Calculated properties

Pd₄CuAu₄ (I4/mmm, #139)
functional: r²SCAN
Au quadrupolar coupling constant CQ (absolute value): 65.0 MHz
highest ν_NQR(Au): 32.5 MHz